First-principles data

Al₄CoRh₂ (P4/mmm, tetragonal) was studied in MACE-MPA-0 (machine-learned potential) (remark: without LO-TO splitting), where its highest Γ-point phonon frequency equals 353 cm-1.
Pd₄RuSc₅ (P4/mmm, tetragonal) was studied in hybrid DFT (HSE06) (remark: without LO-TO splitting), where its highest Γ-point phonon frequency equals 312 cm-1.
Zr4SnC2Se (P-6m2) was studied in SevenNet-l3i5 (machine-learned potential) (remark: without LO-TO splitting), where its highest Γ-point phonon frequency equals 556 cm-1.
Within MACE-MPA-0 (machine-learned potential), NaScS₂O₈ (C2/m, monoclinic) (remark: without LO-TO splitting) is found to have a highest Γ-point phonon frequency of 1226 cm-1.